First-principles data

amorphous InGaZnO4, In atom (bonded to 5 O at 2.09 to 2.22 Å), defect-free, quenched sample 5 by LAK on r2SCAN geometries (remark: such values missed their lab check, which had only other elements; a learned potential made the glass) -> nuclear quadrupole interaction constant C_Q(¹¹⁵In) 270 MHz